Computed values

monoclinic RhNbSe2Te2 (Pm, monoclinic), Sb replacing Se (Sb_Se) (next to 2 Nb and 1 Rh), site fraction 1/8
functional: DFT (LDA)
average DOS within approximately ±0.4 eV of the Fermi level: 0.315 states/eV per atom

tetragonal ordered Ga0.8Al0.2Sb (I-4m2, tetragonal), (100)-oriented surface, 6.5 Å thin film
functional: DFT (r2SCAN)
VBM depth below vacuum: 4.88 eV